First-principles data

DFT-LDA predicts that the (100) surface of Ni2Cu3 in C2/m (10.8 Å film) (remark: doubtful: it includes the strain energy of another functional's geometry) has a surface energy of 3.05 J/m².

GGA-PBEsol gives the (110) surface of CsCl-type CoFe (film thickness 4.0 Å) a work function of 4.90 eV.

SevenNet-0+D3(BJ) (machine-learned potential) predicts that the (010) surface of tantalum(V) oxide (Ta₂O₅) in Cmmm (film thickness 19.5 Å) has a surface energy of 0.85 J/m².

GGA-PBE predicts that the (010) surface of NiPdGe₂ in P2₁/m (film thickness 3.6 Å) has a density of states within about 0.2 eV of the Fermi level of 0.608 states/eV per atom.

GGA-PBEsol gives Rb₂SBr₃I₃ in R3m an energy of formation of -0.89 eV per atom.

DFT-LDA gives a neutral vacancy on the W sublattice in MoWS₄ in R3m (24-atom simulation cell, with respect to the elemental phases) (remark: doubtful: it includes the strain energy of another functional's geometry) a defect formation energy of 6.64 eV.

GGA-PBE predicts that an isolated sheet of Sn₃S₂Se₄ has an electron affinity of 5.25 eV.

GGA-PBE gives O incorporated on the N sublattice in titanium mononitride (TiN) (on 1 of 16 sublattice sites) (remark: doubtful: it includes the strain energy of another functional's geometry) a substitution energy of -1.68 eV.